gas-phase reaction Zr(NMe2)(OMe)3 → Zr(NMe2)(OMe)2 + OMe
functional: a collision-limit estimate on ωB97M-V//PBE0-D3(BJ)
remark: not checked against measurements
log10 of an upper bound on the high-pressure rate constant in s⁻¹ (200 °C): -32.4
log10 of an upper bound on the high-pressure rate constant in s⁻¹ (300 °C): -23.4
log10 of an upper bound on the high-pressure rate constant in s⁻¹ (400 °C): -17.1

the gas-phase reaction GaMe3(thf) → GaMe3 + THF, thf: tetrahydrofuran
functional: a collision-limit estimate on PBE0-D3(BJ)
remark: not checked against measurements
log10 of an upper bound on the high-pressure rate constant in s⁻¹ (200 °C): 12.3

gas-phase reaction ZnMe(OH) → Zn(OH) + Me
functional: a collision-limit estimate on PBE0-D3(BJ)
remark: not checked against measurements
log10 of an upper bound on the high-pressure rate constant in s⁻¹ (200 °C): -16.5
log10 of an upper bound on the high-pressure rate constant in s⁻¹ (300 °C): -10.6
log10 of an upper bound on the high-pressure rate constant in s⁻¹ (400 °C): -6.4

gas-phase reaction ZnCl2(OMe2) → ZnCl2 + Me2O
functional: a collision-limit estimate on CCSD(T)//PBE0-D3(BJ)
remark: not checked against measurements
log10 of an upper bound on the high-pressure rate constant in s⁻¹ (200 °C): 8.2
log10 of an upper bound on the high-pressure rate constant in s⁻¹ (300 °C): 9.7
log10 of an upper bound on the high-pressure rate constant in s⁻¹ (400 °C): 10.8